First-principles data

1. an O vacancy with added F near the interface of SiO2 on Si0.75Ge0.25(110) strained to Si, 0.3 Å into the amorphous SiO2 from interface 1: DFT-HSE06 (remark: one site in one model; shallow levels aren't counted) energetically favoured charge state with E_F at the top of the Si0.75Ge0.25 valence band 1 e, charge state with the lowest formation energy for E_F at the CBM of Si0.75Ge0.25 -1 e